Computed values

Compound  System  Functional  Remark  Result
a-InGaZnO4 at a low density of 5.53 g/cm³  O atom (bonded to 2 In, 1 Ga and 1 Zn; 3.03 Å from the defect) at an O vacancy holding one H (charge +1; as H on metal; the missing O was bonded to 1 In, 1 Ga and 1 Zn; nearest metals Ga at 1.7 Å, Zn at 2.0 Å, In at 2.3 Å, Ga at 2.8 Å and Ga at 3.3 Å)  LAK on r²SCAN geometries  such values missed their lab check; a learned potential made the glass; includes a lasting rearrangement of the glass  ¹⁷O quadrupole coupling C_Q (eQV_zz/h) -1.71 MHz
amorphous oxide with a metal composition of In:Ga:Zn = 2:1:2  O atom (bonded to 1 In and 2 Ga; to 2 In and 2 Ga without the defect; 3.04 Å from the defect) at an O vacancy (charge 0; the missing O was bonded to 1 In, 1 Ga and 2 Zn; nearest metals Zn at 1.6 Å, Ga at 1.8 Å, Zn at 1.8 Å, In at 2.9 Å and Zn at 3.4 Å)  DFT (r2SCAN)  such values missed their lab check; a learned potential made the glass  ¹⁷O quadrupole coupling C_Q (eQV_zz/h) 4.55 MHz; asymmetry parameter of the nuclear quadrupole interaction 0.34
amorphous In-Zn oxide (In:Zn = 1:1)  O atom (bonded to 4 In; 2.89 Å from the defect) at an O vacancy holding two H (charge +2; as one H on metal and a hydroxyl; the missing O was bonded to 4 In; nearest metals In at 2.0 Å, In at 2.1 Å, In at 2.4 Å, In at 2.6 Å and In at 3.5 Å)  HSE06 on r²SCAN geometries  such values missed their lab check; a learned potential made the glass; the sign means little, as η is near 1  ¹⁷O quadrupole coupling C_Q (eQV_zz/h) 1.23 MHz
amorphous oxide with a metal composition of In:Ga:Zn = 10:1:1  O atom (bonded to 4 In; 3.39 Å from the defect) (the lower in coupling of 2 such) at an O vacancy (charge 0; the missing O was bonded to 3 In; nearest metals In at 1.7 Å, In at 2.1 Å, In at 2.1 Å, In at 3.1 Å and In at 3.6 Å)  HSE06 on r²SCAN geometries  such values missed their lab check; a learned potential made the glass  ¹⁷O quadrupole coupling C_Q (eQV_zz/h) -2.82 MHz
amorphous Ga2O3  O atom (neighbours Ga at 1.81 Å (which has 4 O), Ga at 1.92 Å (4 O), Ga at 1.94 Å (5 O); H at 2.26 Å; 2.26 Å from the defect) at an O vacancy holding one H (charge -1; as H on metal; the missing O was bonded to 3 Ga; nearest metals Ga at 1.3 Å, Ga at 1.8 Å, Ga at 2.5 Å, Ga at 3.0 Å and Ga at 3.1 Å)  DFT (r2SCAN)  such values missed their lab check; a learned potential made the glass; metals trap two of the electrons, and in HSE06 such forms are almost never as stable as charge +1; the sign means little, as η is near 1  ¹⁷O quadrupole coupling C_Q (eQV_zz/h) -5.01 MHz; asymmetry parameter of the nuclear quadrupole interaction 0.97